{"compound": "TeSe5", "space_group": "C2", "system": "+2.4% equibiaxial strain in (001)", "method": "rSCAN", "calculated band gap [eV]": 0.55}